Simulation summary

At the PBEsol on r²SCAN+rVV10 geometries level, a ferroelectric Pca2_1 Hf0.5Zr0.5O2(001) film sandwiched between W(110) electrodes under short-circuit conditions (8 cation planes thick, ordered alloy, bcc W strained to fit the film, abrupt single-domain model, polarization counted from cubic fluorite, with Mg in place of all the outermost cations and 1 O removed for each outermost cation at its top interface, at the bottom electrode) (remark: the same calculation in r2SCAN+rVV10 missed its lab check; includes any change in the interface's bonding) shows a switching-induced shift of the electron injection barrier (P away from minus toward the electrode) of -0.29 eV.